Calculated properties

amorphous gallium zinc oxide with an atomic Ga:Zn ratio of 1:5, O atom (bonded to 3 Zn; 3.91 Å from the defect) at interstitial H (charge -1; as a hydroxyl; nearest metals Zn at 2.4 Å, Zn at 2.5 Å, Zn at 2.5 Å, Zn at 2.8 Å and Zn at 3.1 Å) | LAK on r2SCAN geometries (remark: such values missed their lab check; a learned potential made the glass; it may ionize in a larger cell; metals trap two of the electrons, and in HSE06 such forms are almost never as stable as charge +1) | quadrupole coupling C_Q of ¹⁷O: 4.20 MHz
C (Fd-3m), defect pair of Al on a lattice site and a native C interstitial (Al(C)–C(i)), charge -2, spin 1/2, about Cs symmetry, nucleus: C with 3 C at 1.32 to 1.40 Å, part of the defect and with the most spin | DD-PBE0 on HSE06 geometries | isotropic ¹³C hyperfine coupling a: 71.1 MHz | axial ¹³C hyperfine coupling b (A∥ = a + 2b): 76.7 MHz | net spin on the atom (in its Voronoi cell): 0.643 electrons
(Zn, Ti)-codoped w-AlN with Zn on 16.7% and Ti on 16.7% of cation sites, (0001) film, +2% biaxial strain, one Al32Zn8Ti8N48 SQS, lowest-barrier unconstrained switching path found, 48 f.u. | HSE06 on r2SCAN+rVV10 geometries (remark: not checked against measurements) | switching barrier: 69.6 meV per formula unit
gas-phase dissociation MgCp(SiH3) → Mg(SiH3) + Cp | B2GP-PLYP-D3(BJ)//ωB97X-D3(BJ) (remark: not checked against measurements) | bond dissociation energy at 0 K: 3.65 eV
wurtzite BeO (P63mc), interstitial H, net spin 1 μB at charge 0 and 0 μB at charge -1 | DFT-r2SCAN (remark: one charge is never the lowest (negative U)) | mass-weighted displacement ΔQ between the charge states (0/-1): 1.47 amu^½ Å | largest displacement of an atom between the charge states (0/-1): 0.21 Å
zinc grain-boundary diffusion along the CSL Σ5 (310)[001] symmetric tilt boundary in face-centred cubic rhodium | DFT-PBEsol (remark: the same calculation in r2SCAN missed its lab check) | energy of the substitutional Zn above the most stable state of Zn there: 0.00 eV | energy of the pair of substitutional Zn and a vacancy on Rh sites above the most stable state of Zn there: 1.36 eV | energy of the Zn interstitial or interstitialcy above the most stable state of Zn there: 0.63 eV
NiSi (MnP-type), (011) twin boundary, Zn on Ni site, 1 solute atom per 0.66 nm² | DFT-PBEsol (remark: not checked against measurements) | Rice-Wang change in the work of separation per solute atom (negative if embrittling) (solute at its most stable site on either fracture surface): -0.75 eV
β-Si3N4 (P6_3/m), interstitial Fe (Fe(i)), lowest-energy configuration for each charge state | DD-r2SCAN (remark: the supercell may bias an open shell's anisotropy; not checked against measurements) | slope of the formation energy with tensile biaxial strain in the (001) plane (charge +1, Fermi level at the valence band top): -49 meV/% | slope of the formation energy with tensile strain under uniaxial stress along [100] (charge +1, Fermi level at the valence band top): -14 meV/%